r²SCAN+rVV10 gives MoF6 adsorbed on Ru(0001), with a full layer of H in fcc hollows (1.01 nm² cell) (remark: a structure isn't fully relaxed) a shortest adsorbate–surface F–Ru distance (F of the adsorbate, Ru of the surface) of 3.19 Å and a Bader net charge of the adsorbate of -0.38 e.